Computed values

compound  symmetry  case  functional  result
diamond cubic Si  Fd-3m  As on Si's site next to N on Si's site, charge 0, C3v symmetry, local vibrational mode: the only one, 2-fold degenerate  DFT-r2SCAN  isotope shift of the harmonic wavenumber (¹⁵N in place of ¹⁴N at the defect's N) -18.1 cm-1
monoclinic HfO₂  P2₁/c  N_O-Hᵢ associate, charge +2, at a 3-fold site of O, C1 symmetry, local vibrational mode: the 2nd highest of 3, a bend or wag of H across its bond to N  DFT-r2SCAN  isotope shift of the harmonic wavenumber (D in place of the defect's H) -384.0 cm-1; harmonic H/D wavenumber ratio (D in place of the defect's H) 1.357; isotope shift of the harmonic wavenumber (¹⁵N in place of ¹⁴N at the defect's N) -2.1 cm-1; isotope shift of the harmonic wavenumber (¹⁸O in place of ¹⁶O at an O 1.49 Å from the defect's N) -2.8 cm-1